[PBEsol+D3] GaAl2N3 (No. 186) (remark: doubtful: it includes the strain energy of another functional's geometry): energy difference ΔE with respect to the P3m1 arrangement having 17% dissimilar-atom pairs = 0.316 meV per atom
[DFT (PBE)] Ga2AlN3 (No. 186): energy difference ΔE with respect to the P3m1 arrangement having 17% dissimilar-atom pairs = 0.872 meV per atom
[PET-OMAD-S (machine-learned potential)] YSc3Al2N6 (No. 156), P3m1-type order, 25% pairs of dissimilar atoms: energy difference ΔE with respect to the P3m1 arrangement having 17% dissimilar-atom pairs = 2.225 meV per atom